Calculated properties

Task: estimate the r²SCAN result for an In atom (bonded to 5 O; 2.96 Å from the defect) at an O vacancy holding two H (charge +2; as one H on metal and a hydroxyl; the missing O was bonded to 1 In, 1 Ga and 1 Zn; nearest metals Zn at 1.9 Å, Ga at 2.0 Å, In at 2.5 Å, Ga at 2.7 Å and Ga at 3.1 Å) in InGaZnO$_{4}$ in the amorphous state (remark: not checked against measurements; a learned potential made the glass; without the cell's charged background, about 0.2 eV higher per unit of positive charge; with the core hole its sign may differ).
Answer: initial-state In 1s binding energy relative to the average for indium in the defect-free film -0.09 eV and In 1s BE shift (initial state only, same atom, defective minus pristine) 0.14 eV